Calculated properties

* 4H-silicon carbide, ruthenium interstitial, total magnetic moment 0 μB for q = +2 and 1 μB for q = +1: HISS + one-dimensional multiphonon theory with HSE06 coupling (remark: from an extrapolated curve; other routes probably dominate; such values missed their lab check badly, and real capture can be far faster) electron-capture cross section of the +2 charge state at room temperature, direct multiphonon process 1.1e-16 cm²
* baddeleyite-type hafnium dioxide, complex of a vacancy on the oxygen sublattice and a titanium-on-hafnium substitution, O sublattice position coordinated by 3 Hf atoms, mean separation 2.08 Å, total spin magnetization 1 μB (charge state +1), 2 μB (charge state 0): HISS + one-dimensional multiphonon theory with HSE06 coupling (remark: a real capture probably passes through an excited state; near or past the s-wave limit, so it only shows fast capture; such values missed their lab check badly, and real capture can be far faster) electron-capture cross section of the +1 charge state at room temperature, direct multiphonon process 2.1e-14 cm²
* rutile (titania), palladium-on-titanium substitution, total magnetic moment 1 μB for q = -1 and 2 μB for q = -2: HISS + one-dimensional multiphonon theory with HSE06 coupling (remark: depends on the cell's size; from an extrapolated curve; other routes probably dominate; such values missed their lab check badly, and real capture can be far faster) electron-capture cross section of the -1 charge state at room temperature, direct multiphonon process 3e-18 cm²